First-principles data

Ca₂Pd₄AlGe₃ (P-4m2) by DFT-r2SCAN → lattice parameter along the a axis 4.190 Å, c-axis lattice parameter 10.59 Å